Simulation summary

When GaAs (110) (8.2 Å film) is calculated with DFT-PBE, the electron affinity χ is 3.88 eV. Experiment gives it an electron affinity of 4.07 eV (single crystal, (110) face, photoelectric threshold minus gap). When PbHCl (11-20) (P6_3/mmc) (7.8 Å film) is calculated with DFT-PBE, the electron affinity χ is 3.40 eV.